AlB2N3 (#115) | OFR2 | average volume per atom: 7 A^3/atom